Calculated properties

PBEsol gives a neutral Se vacancy (site 3 of 3) in MgPb4Se5 (C2/m) (30-atom cell, from the pure elements) a ΔEf of 2.40 eV. r2SCAN+rVV10 predicts that the point defect V_{Se}⁰ (site 1 of 6) in monoclinic TaWMoSe6 (Cm, No. 8) (vs. pure elements, 27 atoms/cell) has a ΔEf of 3.11 eV.